Calculated properties

[r²SCAN with the RPA's correction] Ta5TiC4 (No. 12), neutral carbon-site vacancy: RPA-corrected E_f(V_X) for the most electronegative element X = 1.86 eV
[r²SCAN with the RPA's correction] AcGaO3 (Pm-3m), neutral O vacancy: RPA-corrected E_f(V_X) for the most electronegative element X = 5.78 eV
[r²SCAN with the RPA's correction] LiF, neutral fluorine-site vacancy: RPA-corrected E_f(V_X) for the most electronegative element X = 7.61 eV
[r²SCAN with the RPA's correction] Be3SrO4 (No. 190), neutral oxygen-site vacancy: RPA-corrected E_f(V_X) for the most electronegative element X = 7.35 eV